According to LAK with a full core hole on r2SCAN geometries, an O atom (neighbours Zn at 1.91 Å (which has 4 O), In at 2.05 Å (4 O), In at 2.25 Å (6 O), In at 2.52 Å (6 O)) in amorphous InGaZnO$_{4}$ with a low mass density of 5.53 g cm⁻³ (melt-quench model no. 6, without defects, 1 eV smearing, energy calibration from the experimental ZnO peak position) (remark: not checked against measurements; a learned potential made the glass) has a X-ray absorption cross-section σ at O K-edge peak 1 of 4 of 0.90 Mb, a X-ray absorption cross-section σ at the 2nd of 4 O K-edge peaks of 0.89 Mb, a σ$_{peak}$ (O K-edge XAS, peak 3 of 4) of 0.45 Mb and an O K-edge XAS peak cross-section (peak 4 of 4) of 0.44 Mb.
At the LAK on r2SCAN geometries level, an O atom (bonded to 4 Zn at 1.95 to 2.05 Å) in amorphous Ga-Zn-O with Ga:Zn = 1:5 (melt-quench model no. 4, without defects) (remark: such values missed their lab check; a learned potential made the glass) shows a C_Q(¹⁷O) of -0.61 MHz.
At the DD-r2SCAN level, Pt at the Mg position (Pt$_{\mathrm{Mg}}$) in periclase (MgO) (total spin moment of 0 μB in the +2 charge state and 1 μB in the +1 charge state) (remark: the carrier changes its orbital on the way; such barriers missed their lab check, and real ones can be far lower) shows a Marcus barrier height for electron trapping at the defect with charge +2 of 1.29 eV, a ΔE$_{b}$ for hole capture, q = +1 (classical, from potential energy curves along the configuration coordinate) of 0.54 eV and a nonradiative hole capture barrier in the Marcus approximation, charge state +1 before capture of 0.39 eV.
According to LAK on r2SCAN geometries, an O atom (bonded to 2 Ga and 2 Zn; 3.78 Å from the defect) at an O vacancy (charge 0; the missing O was bonded to 2 Ga and 1 Zn; nearest metals Ga at 1.2 Å, Ga at 1.6 Å, Zn at 2.1 Å, Zn at 2.8 Å and Ga at 3.2 Å) in amorphous Ga-Zn oxide (Ga:Zn = 1:1) (remark: such values missed their lab check; a learned potential made the glass) has a C_Q(¹⁷O) of 2.45 MHz.
At the HISS + one-dimensional multiphonon theory with HSE06 coupling level, Ti on Si's site next to a vacancy of N in β-Si3N4 in P63/m (on the N site with 3 Si neighbours at a mean 1.74 Å, net spin 1 μB at charge -2 and 2 μB at charge -3) (remark: the spin is unsure; the repulsion is overstated; such values missed their lab check badly, and real capture can be far faster) shows a direct multiphonon electron capture cross-section at 300 K, charge state -2 of 1.3e-20 cm².
According to r2SCAN ΔSCF on r2SCAN+rVV10 geometries, a C atom (bonded to H and 2 C) of intact adsorbed hexafluoroacetylacetone (enol) on bare Al(111) (coverage 0.91 per nm²) (remark: not checked against measurements) has a core-level C 1s binding-energy shift (relative to C bonded to H and 2 C in gaseous Hhfac, after adding the adsorbate-free surface's work function) of -3.17 eV, an initial-state part of the C 1s shift (relative to C bonded to H and 2 C in gaseous Hhfac, after adding the adsorbate-free surface's work function) of -0.76 eV and a final-state (screening) part of the C 1s shift (relative to C bonded to H and 2 C in gaseous Hhfac, after adding the adsorbate-free surface's work function) of -2.41 eV.
According to PBEsol, a single palladium adatom at the B-type step edge, with its triangular microfacet, on gold (111) (remark: the same calculation in r2SCAN+rVV10 missed its lab check on barriers) has an activation energy for adatom hopping on the upper terrace of 0.105 eV, a barrier to adatom hopping along the ascending step edge, on the lower terrace side of 0.476 eV, an energy barrier for an adatom at the upper step edge to hop down to the lower terrace of 0.655 eV, an Ehrlich–Schwoebel barrier for hopping (step-descent saddle energy minus terrace saddle energy) of 0.421 eV, an activation energy for step descent via the exchange mechanism, starting at the upper edge of 0.320 eV and an excess energy of the exchange-descent transition state over the terrace-diffusion transition state of 0.085 eV.
At the PBEsol level, the band of the N-C stretch of CH2 bonded to C and N (mixed with the rock of CH3 bonded to C; the higher in wavenumber of 2 such; one mode per cell) at the reacting site after the step Si-H* + Hf(NEt2)4 → Si-Hf(NEt2)3* + HNEt2 on H-saturated Si(100)-2×1 (two H per dimer, one on each Si) (1.2 nm² surface cell) (remark: the product may have lower forms) shows an average interatomic distance in the bonds that stretch of 1.447 Å.